Simulation summary

LaScSe₃(100) slab in Pnma / r2SCAN+rVV10 / specific surface energy: 0.80 J m⁻²
LuCuGa₃ in Cccm / DFT-r2SCAN / density: 8.71 g/cm^3 / energy relative to competing phases: 23 meV atom⁻¹ / cohesive energy of the solid: 3.77 eV/atom / total DOS at the Fermi energy: 0.20 per eV per atom